Simulation summary

transition-state theory on rev-vdW-DF2//r2SCAN+rVV10 run on bare Ru(0001) surface, reaction APTES → Si(OEt)2(C3H8N)* + OEt* (APTES = (3-aminopropyl)triethoxysilane), 10 Pa gas pressure, 1.01 nm² cell (remark: this method missed its lab check on sticking probabilities; crowded by its periodic images; the product can fall back, so it assumes a further step that takes 1 s) finished: log10 of the site-normalized net reaction rate in s⁻¹ at 150 °C, with competing channels neglected = 4.2, log10 of the site-normalized net reaction rate in s⁻¹ at 250 °C, with competing channels neglected = 4.0, log10 of the site-normalized net reaction rate in s⁻¹ at 350 °C, with competing channels neglected = 3.6, log10 of the site-normalized net reaction rate in s⁻¹ at 450 °C, with competing channels neglected = 1.7
transition-state theory on HSE06-D3(BJ)//r2SCAN+rVV10 run on amorphous SiO2 surface with an OH density of 4.1 nm⁻², reaction O-H* + BuCHCH2 → O-(BuCHCH2·H)* (BuCHCH2 = 1-hexene), 10 Pa gas pressure, 1.45 nm² cell (remark: r2SCAN+rVV10 missed its lab check on sticking probabilities; a higher saddle may lie on the way; an unconfirmed saddle; an upper limit; from a constrained structure, not a true saddle; one patch of a glass that a learned potential made; the product can fall back, so it assumes a further step that takes 1 s; the slab has a lower form) finished: log10 of the site-normalized net reaction rate in s⁻¹ at 150 °C, with competing channels neglected = -10.5, log10 of the site-normalized net reaction rate in s⁻¹ at 250 °C, with competing channels neglected = -8.6, log10 of the site-normalized net reaction rate in s⁻¹ at 350 °C, with competing channels neglected = -7.3, log10 of the site-normalized net reaction rate in s⁻¹ at 450 °C, with competing channels neglected = -6.9
transition-state theory on rev-vdW-DF2//r2SCAN+rVV10 run on non-crystalline Si3N4 with 4.3 surface NH2 and 4.3 surface NH per square nanometer, reaction N-H* + Mo(PhEt)2 → N-Mo(PhEt)(PhEt·H)* (Mo(PhEt)2 = bis(ethylbenzene)molybdenum), 10 Pa gas pressure, 1.16 nm² cell (remark: this method missed its lab check on sticking probabilities; a lower path may exist; a structure isn't fully relaxed; crowded by its periodic images; its edge-sharing tetrahedra may be unusually reactive; one patch of a glass that a learned potential made; the product can fall back, so it assumes a further step that takes 1 s; the slab has a lower form; with estimated vibrations) finished: log10 of the site-normalized net reaction rate in s⁻¹ at 150 °C, with competing channels neglected = -20.6, log10 of the site-normalized net reaction rate in s⁻¹ at 250 °C, with competing channels neglected = -19.7, log10 of the site-normalized net reaction rate in s⁻¹ at 350 °C, with competing channels neglected = -19.1, log10 of the site-normalized net reaction rate in s⁻¹ at 450 °C, with competing channels neglected = -18.7
transition-state theory on optB88-vdW//r2SCAN+rVV10 run on bare W(110) surface, reaction Hf(NMe2)4 → Hf(NMe2)3* + NMe2* (Hf(NMe2)4 = tetrakis(dimethylamido)hafnium) at a full inhibitor layer of butanal (bound by butanal → C4H7O* + ½ H2; 4.0 per nm²), 10 Pa gas pressure, 1.48 nm² cell (remark: not checked against measurements; a higher saddle may lie on the way; the inhibitors move aside, over an unknown barrier; with estimated vibrations) finished: log10 of the site-normalized net reaction rate in s⁻¹ at 150 °C, with competing channels neglected = -37.9, log10 of the site-normalized net reaction rate in s⁻¹ at 250 °C, with competing channels neglected = -32.0, log10 of the site-normalized net reaction rate in s⁻¹ at 350 °C, with competing channels neglected = -28.0
transition-state theory on ωB97M-V//r2SCAN+rVV10 run on 4H-SiC(0001), with one H on each top Si atom, reaction Si-H* + SiMe3(NMe2) → Si-NMe2* + SiHMe3 (SiMe3(NMe2) = (dimethylamino)trimethylsilane), 0.98 nm² cell, gas at 10 Pa (remark: r2SCAN+rVV10 missed its lab check on sticking probabilities; on the hexagonally stacked one of this polytype's two terraces; with estimated vibrations) finished: log10 of the site-normalized net reaction rate in s⁻¹ at 150 °C, with competing channels neglected = -38.2, log10 of the site-normalized net reaction rate in s⁻¹ at 250 °C, with competing channels neglected = -31.4, log10 of the site-normalized net reaction rate in s⁻¹ at 350 °C, with competing channels neglected = -26.7, log10 of the site-normalized net reaction rate in s⁻¹ at 450 °C, with competing channels neglected = -23.4
transition-state theory on optB88-vdW//r2SCAN+rVV10 run on amorphous Al2O3 surface with an OH density of 7.2 nm⁻², reaction O-[C3H9Si]* + Hf(NMe2)4 → O-Hf(NMe2)3* + [C3H9Si]NMe2 (Hf(NMe2)4 = tetrakis(dimethylamido)hafnium) at a full inhibitor layer of (dimethylamino)trimethylsilane (bound by SiMe3(NMe2) + H* → SiC3H9* + C2H7N; 2.7 per nm²), less one molecule per cell,, 10 Pa gas pressure, 1.11 nm² cell (remark: not checked against measurements; one patch of a glass that a learned potential made; the slab has a lower form; with estimated vibrations) finished: log10 of the site-normalized net reaction rate in s⁻¹ at 150 °C, with competing channels neglected = -7.3, log10 of the site-normalized net reaction rate in s⁻¹ at 250 °C, with competing channels neglected = -6.8, log10 of the site-normalized net reaction rate in s⁻¹ at 350 °C, with competing channels neglected = -6.8
transition-state theory on rev-vdW-DF2//r2SCAN+rVV10 run on amorphous HfO2 surface with an OH density of 6.7 nm⁻², reaction MoO2Cl2 → MoO2Cl* + Cl* at a full inhibitor layer of aniline (bound by aniline + OH* → C6H6N* + H2O; 4.2 per nm²), 10 Pa gas pressure, 1.19 nm² cell (remark: not checked against measurements; an unconfirmed saddle; in the adsorbed product the ligand only bridges to the surface; one patch of a glass that a learned potential made; the product can fall back, so it assumes a further step that takes 1 s; with estimated vibrations) finished: log10 of the site-normalized net reaction rate in s⁻¹ at 250 °C, with competing channels neglected = -19.9, log10 of the site-normalized net reaction rate in s⁻¹ at 400 °C, with competing channels neglected = -18.5, log10 of the site-normalized net reaction rate in s⁻¹ at 550 °C, with competing channels neglected = -17.6
transition-state theory on r2SCAN+rVV10 run on amorphous TiO2 surface with an OH density of 4.1 nm⁻², reaction O-H* + HfCp2Cl2 → O-Hf(C5H5)Cl2* + CpH (with further changes of bonds; HfCp2Cl2 = dichlorobis(cyclopentadienyl)hafnium), 10 Pa gas pressure, 1.46 nm² cell (remark: this method missed its lab check on sticking probabilities; one patch of a glass that a learned potential made; other bonds change too; with estimated vibrations) finished: log10 of the site-normalized net reaction rate in s⁻¹ at 150 °C, with competing channels neglected = 3.9, log10 of the site-normalized net reaction rate in s⁻¹ at 250 °C, with competing channels neglected = 3.5, log10 of the site-normalized net reaction rate in s⁻¹ at 350 °C, with competing channels neglected = 2.6, log10 of the site-normalized net reaction rate in s⁻¹ at 450 °C, with competing channels neglected = 2.0
transition-state theory on rev-vdW-DF2//r2SCAN+rVV10 run on bare TiN(100), reaction MoO2Cl2 → MoO2Cl2* (between the inhibitors) at a full inhibitor layer of butyltrihydroxysilane (bound by Si(nBu)(OH)3 → SiC4H11O3* + ½ H2; 5.6 per nm²), less one molecule per cell,, 1.78 nm² cell, gas at 10 Pa (remark: not checked against measurements; from a constrained structure, not a true saddle; the product can fall back, so it assumes a further step that takes 1 s; the top may be a constrained point on the way into the layer; with estimated vibrations) finished: log10 of the site-normalized net reaction rate in s⁻¹ at 250 °C, with competing channels neglected = -5.1, log10 of the site-normalized net reaction rate in s⁻¹ at 400 °C, with competing channels neglected = -7.2, log10 of the site-normalized net reaction rate in s⁻¹ at 550 °C, with competing channels neglected = -8.4
transition-state theory on ωB97M-V//r2SCAN+rVV10 run on amorphous Si2N2O functionalized with NH2 at 1.7/nm², OH at 3.4/nm² and NH at 3.4/nm², reaction O-[C3H9Si]* + HfCl4 → O-HfCl3* + [C3H9Si]Cl at a full inhibitor layer of (dimethylamino)trimethylsilane (bound by SiMe3(NMe2) + H* → SiC3H9* + C2H7N; 2.5 per nm²), less one molecule per cell,, 10 Pa gas pressure, 1.18 nm² cell (remark: not checked against measurements; its edge-sharing tetrahedra may be unusually reactive; one patch of a glass that a learned potential made; the slab has a lower form; with estimated vibrations) finished: log10 of the site-normalized net reaction rate in s⁻¹ at 150 °C, with competing channels neglected = -6.2, log10 of the site-normalized net reaction rate in s⁻¹ at 250 °C, with competing channels neglected = -4.9, log10 of the site-normalized net reaction rate in s⁻¹ at 350 °C, with competing channels neglected = -4.3
transition-state theory on r2SCAN+rVV10 run on bare Cu(111) surface, reaction Hf(MeCp)2Me(OMe) → Hf(MeCp)2(OMe)* + Me* (Hf(MeCp)2Me(OMe) = methoxo(methyl)bis(methylcyclopentadienyl)hafnium), 10 Pa gas pressure, 1.48 nm² cell (remark: this method missed its lab check on sticking probabilities; from a constrained structure, not a true saddle; the product can fall back, so it assumes a further step that takes 1 s; with estimated vibrations) finished: log10 of the site-normalized net reaction rate in s⁻¹ at 150 °C, with competing channels neglected = -1.3, log10 of the site-normalized net reaction rate in s⁻¹ at 250 °C, with competing channels neglected = -3.9, log10 of the site-normalized net reaction rate in s⁻¹ at 350 °C, with competing channels neglected = -5.7, log10 of the site-normalized net reaction rate in s⁻¹ at 450 °C, with competing channels neglected = -7.0
transition-state theory on r2SCAN+rVV10 run on Cu2O(100) with 5.6 bridging OH per nm² (a model of copper's native oxide), reaction O-H* + HfCl4 → O-HfCl3* + HCl at a full inhibitor layer of 3-hexyne (bound by hexyne + H* → C6H11*; 2.8 per nm²), less one molecule per cell,, 1.43 nm² cell, gas at 10 Pa (remark: not checked against measurements; an unconfirmed saddle; other bonds change too; with estimated vibrations) finished: log10 of the site-normalized net reaction rate in s⁻¹ at 150 °C, with competing channels neglected = 4.2, log10 of the site-normalized net reaction rate in s⁻¹ at 250 °C, with competing channels neglected = 4.1, log10 of the site-normalized net reaction rate in s⁻¹ at 350 °C, with competing channels neglected = 4.1
transition-state theory on HSE06-D3(BJ)//r2SCAN+rVV10 run on Si(100)-(2×1), with one H on each dimer atom, reaction Ru(PhEt)(Et-chd) → Ru(PhEt)* + Et-chd (Ru(PhEt)(Et-chd) = (1-ethyl-1,4-cyclohexadiene)(ethylbenzene)ruthenium), 1.18 nm² cell, gas at 10 Pa (remark: r2SCAN+rVV10 missed its lab check on sticking probabilities; a lower path may exist; from a constrained structure, not a true saddle; other bonds change too; with estimated vibrations) finished: log10 of the site-normalized net reaction rate in s⁻¹ at 150 °C, with competing channels neglected = -1.0, log10 of the site-normalized net reaction rate in s⁻¹ at 250 °C, with competing channels neglected = -1.6, log10 of the site-normalized net reaction rate in s⁻¹ at 350 °C, with competing channels neglected = -2.0, log10 of the site-normalized net reaction rate in s⁻¹ at 450 °C, with competing channels neglected = -2.2